DFT results

crystal  system  functional  remark  precursor-state adsorption energy before reaction (negative = bound) [eV]
GaN(0001), with OH on three in four of the top Ga atoms and H2O on the rest  reaction O-H* + Hf(NMe2)4 → O-Hf(NMe2)3* + HNMe2 (first ligand exchange), in-plane supercell area 1.05 nm²  RPBE//r²SCAN+rVV10  not checked against measurements; the polar slab has an unscreened field  1.39